DFT results

[r2SCAN+rVV10] FeAlO2(OH)2 [No. 31]: magnetic moment per atom = 0.00 μB per atom
[optB86b-vdW] W2SiS6 [No. 39]: magnetic moment per atom = 0.00 μB per atom
[r2SCAN+rVV10] (BF3)(PF3) [No. 19]: magnetic moment per atom = 0.00 μB per atom
[DFT (r2SCAN)] Li2Be2AsP [No. 129]: magnetic moment per atom = 0.00 μB per atom
[DFT (PBEsol)] LiScRhSb [No. 216]: magnetic moment per atom = 0.00 μB per atom
[r2SCAN+rVV10] realgar (arsenic monosulfide): magnetic moment per atom = 0.00 μB per atom
[hybrid DFT (HSE06)] Pb2ZrO6 [No. 65]: magnetic moment per atom = 0.00 μB per atom
[DFT (r2SCAN)] Li2PtAl3O6 [No. 166]: magnetic moment per atom = 0.00 μB per atom
[rev-vdW-DF2] BaZnSi [No. 129]: magnetic moment per atom = 0.00 μB per atom
[DFT (r2SCAN)] Pt2InSbSe2 [No. 4]: magnetic moment per atom = 0.00 μB per atom
[DFT (r2SCAN)] NaTaSi2N4 [No. 194]: magnetic moment per atom = 0.00 μB per atom
[r2SCAN+rVV10] LiRaN [No. 198]: magnetic moment per atom = 0.00 μB per atom